First-principles data

| Crystal | Symmetry | Case | Theory | Result |
|---|---|---|---|---|
| Bi1 Se2 | C2/m | two-dimensional structure, 2L | rVV10 | IP 5.0 eV |
| Ti2GaC MAX phase | P63/mmc | Cu substituting for Ti, 1 in 16 | HSE | near-Fermi-level density of states (DOS, window half-width ≈ 0.4 eV) 0.368 states/eV per atom |
| Bi1 K1 S1 Te1 | R3m | - | PET-OMAD-S (machine-learned potential) | c44 19.54 GPa; isotropic Poisson ratio (VRH) 0.253; isotropic aggregate VP 3.158 km/s; polycrystalline transverse sound velocity 1.815 km/s; θD from elastic constants 190.8 K |
| B2 NpTe (110) surface | - | thickness t = 7.8 Å | GGA-PBEsol | surface energy per unit area 0.8 J/m2 |
| Al1 Cu1 Ni2 | I4/mmm | - | r²SCAN | near-Fermi-level density of states (DOS, window half-width ≈ 0.2 eV) 0.308 states/eV per atom; ⟨vF⟩ 7.053 10⁵ m/s |
| As2 Fe1 Zr1 | P4/nmm | neutral As_Fe, supercell size: 32 atoms | r²SCAN | average outward displacement of the defect's nearest neighbors 0.293 Å; maximum host-atom displacement 0.302 Å |
| Ag1 Ga2 Sc8 (110) surface | C2/m | thickness t = 4.4 Å | HSE12 | electron work function 3.1 eV |
| ordered In0.6Al0.4As0.2Sb0.8 (100) surface | I-4m2 | thickness t = 8.9 Å | PET-MAD-S 1.6 (machine-learned potential) | surface energy per unit area 0.5 J/m2 |